First-principles data

Q: What does r²SCAN give for the (100) surface of K2GaAlTeSe3 (Cmmm) (remark: may be polar)?
A: The surface energy σ is 0.8 J m⁻².